DFT results

Bi2 S2 Se1 in R3m, #160 by r2SCAN+D3(BJ) (remark: doubtful: two programs disagree under rev-vdW-DF2) => mean electron effective mass 0.21 electron masses